Calculated properties

Compound	Space group	Method	Mean distance from Ba to its 2 nearest neighbours [Å]
Ba2CuAsO	P21/m	HSE06	2.761